Simulation summary

Calculations on NiGeS [R3, No. 146] with r2SCAN meta-GGA yield a D_calc of 6.11 g/cm3, a formation energy ΔE_cp relative to the most competing phases of 12 meV/atom and a cohesive energy of 4.23 eV atom⁻¹.